RPBE on r2SCAN geometries run on rhodium aluminide (Pm-3m), Ru at the Rh position (Ru_Rh) (remark: not checked against measurements) finished: solution energy of Ru relative to bulk Ru and bulk Rh = 0.34 eV
PBEsol on r2SCAN geometries run on gold (Fm-3m), Be on a lattice site (Be_Au) (remark: not checked against measurements) finished: Be defect formation energy (reference: elemental bulk Be) = 0.25 eV
PBEsol on rescaled r2SCAN geometries run on titanium disilicide (Cmcm), bound P–vacancy pair, with the vacancy on the Ti site,, P neighboring 8 Si, incl. Ti vacancy formation, μ_P from P2(g), μ_Ti from pure Ti (remark: not checked against measurements) finished: solution energy without ZPE correction = 3.10 eV, ZPE-corrected solution energy (ZPE from r2SCAN) = 3.12 eV
PBEsol on r2SCAN geometries run on niobium(III) nitride (P-6m2), Sc at the Nb position (Sc_Nb) (remark: not checked against measurements) finished: solution energy of Sc relative to bulk Sc and bulk Nb = -0.19 eV